Computed values

clean W(110), Al atom (in AlCl; bonded to Cl, and to 4 W of the surface) of reacted AlCl3 (split into AlCl (on W) and 2 × Cl (on W)), 0.88 nm⁻² coverage by r2SCAN ΔSCF on r2SCAN+rVV10 geometries (remark: its lab check passed, but had no case like this; its calibration, in a metal, may not carry over; other products may be lower) => Al 2p3/2 XPS peak position on a Fermi-referenced binding-energy scale calibrated with one measured line 72.45 eV
O-vacancy defect in an a-In-Zn-O film composition of In:Zn = 1:3 (atomic), sample-averaged value by HSE06 (relaxed in HSE06) (remark: a learned potential made the glass; not checked against measurements; the RPA puts such levels lower in energy; some of its traps are shallow in r2SCAN, and may ionise in a larger cell) => E_CBM − ε(+2/0), each charge state in its own ground-state site -0.33 eV
porous organosilicate glass (SiCOH) with two methyl groups to three Si (modelled as Si27C18O45H54), reaction Si-CH3 + H2O → Si-OH + CH4 of one molecule with one Si-CH3 bond, mean over 3 typical bonds by r2SCAN on r2SCAN+rVV10 geometries (remark: barely checked against measurements; the glass is a bond-switching model; probably about 0.2 eV too low, to judge by coupled cluster on molecules) => TS energy (relative to the isolated molecule and bare glass) 1.96 eV, Ea (from the molecule's lowest state next to the bond) 2.21 eV
Zn-doped anatase TiO₂ with 1 Zn substituting for Ti and 1 oxygen vacancy per 12 formula units, Cm symmetry, lowest in energy of the configurations tested, zero-stress cell, axes as in ideal anatase (a ≤ b), single domain at constant strain and 0 K by PBEsol (remark: the same calculation in r2SCAN+rVV10 missed its lab check) => orientationally averaged static dielectric constant 40.7, static dielectric tensor component εaa 45.4, b-axis static dielectric constant 50.9, c-axis static κ 25.7
Cu (fcc) sigma-3 (112)[1-10] symmetric tilt grain boundary containing P, one solute per 0.63 nm² of boundary area by RPBE (remark: the same calculation in r2SCAN missed its lab check) => segregation energy at the most stable site, relative to a substitutional site in bulk Cu (negative = favorable segregation) -0.30 eV
fragmentation of Ru(CH₃C(CH₂)CH₃)F₄ into RuF₄ and CH₃C(CH₂)CH₃ (all adsorbed) on the aluminum-terminated (100) facet of RuAl by r2SCAN+rVV10//rev-vdW-DF2 (remark: the same calculation in rev-vdW-DF2 missed its lab check; only an estimate, as no saddle converged) => ETS − EIS, with the adsorbed reactant as initial state 1.01 eV
gaseous CH2FCH=CH2, name: 3-fluoropropene by ωB97M-V//ωB97X-D3(BJ) => proportion of C 2p character in the vertically ionised molecular orbital 89 %, proportion of H 1s character in the vertically ionised molecular orbital 8 %, rms radius of the hole orbital for vertical ionization 1.4 Å
amorphous Ga-Zn oxide (Ga:Zn = 2:1), O atom (bonded to 1 Ga and 2 Zn; 3.73 Å from the defect) at interstitial H (charge +1; as a hydroxyl; nearest metals Zn at 2.3 Å, Ga at 2.4 Å, Zn at 2.6 Å, Zn at 2.8 Å and Ga at 3.1 Å) by r²SCAN (remark: not checked against measurements; a learned potential made the glass; without the cell's charged background, about 0.2 eV higher per unit of positive charge; with the core hole its sign may differ) => O 1s BE shift (initial state only) vs. mean O BE of the defect-free film -0.56 eV, initial-state contribution to the O 1s binding energy shift, referenced to the same atom with no defect present 0.18 eV
Cu2HfIn in Fm-3m by r2SCAN + spin-orbit coupling (remark: not checked against measurements) => total Fermi surface area, summed over both spins 24.3 Å⁻², average Fermi velocity 7.94 ×10⁵ m/s, electronic density of states at the Fermi energy, N(EF) 0.303 states/(eV atom)
F on O's site in amorphous InGaZnO4 of low density (5.53 g/cm³), at an O site originally bonded to In at 2.13 Å, In at 2.16 Å, In at 2.22 Å, In at 2.34 Å by HSE06 (remark: a learned potential made the glass; not checked against measurements; one site in one model; the ion has left its site, so it's more like an interstitial near a neutral vacancy; includes a lasting rearrangement of the glass) => Ec − ε(+1/-1) -0.08 eV
otherwise clean Si(001)-2×1, with one Ge atom just under the site, reaction PH2* → PH* + H* (decomposition of an adsorbed fragment; the group's H moves to a surface Si atom that is two bonds from its site, and its P atom bonds to a surface Si atom that is bonded to its site) at the two atoms of one dimer (Si-PH2 and Si-H), 2.36 nm² cell by r2SCAN+rVV10 (remark: not checked against measurements; a bare dimer is flat rather than buckled in some state) => ΔE_rxn -0.14 eV, reaction energy to the product, at the best site found -0.70 eV
a-InGaZnO (In:Ga:Zn = 5:1:6), O atom (bonded to 3 In and 1 Zn at 2.07 to 2.22 Å), non-defective cell, melt-quench realization 3 by HSE06 on r2SCAN geometries (remark: such values missed their lab check; a learned potential made the glass) => NQCC C_Q for ¹⁷O 3.08 MHz
H interstitial near the Al₂O₃/4H-SiC(0001) interface, 2.0 Å into the amorphous Al2O3 from interface 1, the Si face, (0001), of 4H-SiC against Al2O3, bonded to 1 O at charge +1, bonded to 2 Al at charge -1 by HISS (remark: one site in one model; the same calculation in HSE06 missed its lab check) => +1/-1 CTL referenced to the 4H-SiC VBM 2.74 eV
Sn-doped SrTiO₃ perovskite (3 Sn replacing Ti per 8 f.u.), single SQS, zero stress, space group P1, pseudocubic axes with a ≤ b ≤ c by PBEsol (remark: not checked against measurements; functionals disagree on how polar it is; omits the quantum motion that keeps real SrTiO3 non-polar; includes local shifts around the defects) => average polar displacement of Ti along a 0.054 Å, average Ti polar off-centering along b 0.052 Å, average c-axis polar displacement of titanium atoms 0.036 Å
dangling bond on an In atom bonded to two P and one O, close to the interface of In-terminated InP(001) with HfO₂, 0.9 Å into the InP from interface 2, the lower cation-terminated (001) face of InP against HfO2, total charge +1, reaction: In-H + H on an anion → bare In + H2 by HSE06 + transition-state theory with a kT/h prefactor (remark: one path at one site in one model; not checked against measurements) => log10(k_rev/s⁻¹) with zero-point energy correction at 125 °C 3.7, log10(k_rev/s⁻¹) with zero-point energy correction at 400 °C 7.7
a-InGaZnO (In:Ga:Zn = 1:1:2), metal with a share of the trapped electrons at an O vacancy holding one H (charge -1; with two electrons trapped on metals) by LAK ΔSCF on r2SCAN geometries (remark: not checked against measurements; a learned potential made the glass; without the cell's charged background, about 0.2 eV higher per unit of positive charge; most sites may ionize in a larger cell; most sites include a lasting rearrangement of the glass; most sites are probably less stable than at charge +1) => In 3d XPS binding-energy shift from the element's average in the defect-free film (mean over 14 In-occupied sites) -0.37 eV, lowest In 3d chemical shift from the mean indium binding energy in the defect-free film (14 sites where the atom is indium) -0.74 eV, Eb(In 3d, highest of 14 In sites) − Eb(In 3d, defect-free film mean) -0.01 eV, mean In 3d core-level binding-energy shift over the 3 sites bonded to 3 O (relative to the In mean in the defect-free film) -0.14 eV, mean In 3d core-level binding-energy shift over the 9 sites bonded to 4 O (relative to the In mean in the defect-free film) -0.46 eV
a-InGaZnO (In:Ga:Zn = 3:1:2), O atom (bonded to 3 In and 1 Zn; 2.75 Å from the defect) at interstitial H (charge +1; as a hydroxyl; nearest metals Zn at 2.5 Å, Ga at 2.5 Å, In at 2.6 Å, In at 2.8 Å and In at 2.9 Å) by HSE06 on r2SCAN geometries (remark: such values missed their lab check; a learned potential made the glass) => NQCC C_Q for ¹⁷O 3.77 MHz
an isolated pair of neutral Sc and Zr atoms, lowest electronic state found, head-on collision, by centre-of-mass energy by scalar-relativistic ωB97M-V (remark: not checked against measurements) => r_min at 1 eV 1.848 Å, r_min at 3 eV 1.729 Å, r_min at 10 eV 1.541 Å, r_min at 30 eV 1.320 Å, r_min at 100 eV 1.049 Å, r_min at 300 eV 0.811 Å
the gas-phase dissociative ionization e⁻ + InEtCl2 → InEtCl + Cl⁺ + 2 e⁻ by B2GP-PLYP-D3(BJ)//ωB97X-D3(BJ) (remark: not checked against measurements) => thermodynamic threshold (T = 0 K) 16.71 eV
polar Pca2₁ phase of Hf₀.₅Zr₀.₅O₂ with 6.25 cat.% La and compensating vacancies on 1.56% of O sites, (111) growth plane, +1% biaxial strain, disorder represented by a single quasi-random Hf₁₅Zr₁₅La₂O₆₃ supercell by LDA (remark: not checked against measurements) => lattice parameter a 5.242 Å, b-axis lattice parameter 5.044 Å, lattice constant c 5.078 Å
LuAl in Pbcm, orthorhombic, r2SCAN-optimized geometry with lattice parameters c < a < b by r2SCAN + spin-orbit coupling + Boltzmann transport with a constant mean free path (remark: the same calculation in r2SCAN missed its lab check; the mean Hall coefficient's sign depends on the scattering that is assumed) => ordinary low-field Hall coefficient RH for B ∥ a at 295 K (negative for electrons) -1.72 ×10⁻¹⁰ m³/C, low-field ordinary Hall constant at 295 K for a field applied along the b direction (positive if hole-like) -2.01 ×10⁻¹⁰ m³/C, weak-field ordinary Hall constant at 295 K for a c-axis field (positive if hole-like) 0.660 ×10⁻¹⁰ m³/C, 295 K ordinary Hall coeff. (low field, avg. over directions, − for electrons, + for holes) -1.02 ×10⁻¹⁰ m³/C
amorphous ternary oxide containing indium and zinc in a mole ratio of 2 to 1, O atom (bonded to 3 In and 1 Zn; 3.36 Å from the defect) at an O vacancy (charge +2; the missing O was bonded to 3 In and 1 Zn; nearest metals Zn at 1.9 Å, In at 2.1 Å, In at 2.4 Å, In at 2.9 Å and In at 3.3 Å) by r²SCAN (remark: such values missed their lab check; a learned potential made the glass; includes a lasting rearrangement of the glass) => NQCC C_Q for ¹⁷O 2.41 MHz, EFG asymmetry parameter η 0.59
InAs (F-43m) with S on 3.12% of the As sites (5.6×10²⁰ cm⁻³), periodic array of neutral dopants, at the undoped r2SCAN+rVV10 lattice, no spin-orbit coupling by HSE06 on r2SCAN geometries (remark: this method missed its lab check) => theoretical energy gap change due to doping, between the band edges of host character -0.056 eV
EtOH adsorbed on hydroxylated α-Al2O3(0001), with 15.3 bridging OH per nm², coverage 0.73 per nm², intact by r2SCAN+rVV10 => shortest H···O hydrogen-bond distance in O-H···O, adsorbate as donor 1.65 Å, largest-magnitude change in O-H bond length on adsorption (signed) 0.035 Å, largest change in C-C bond length on adsorption 0.010 Å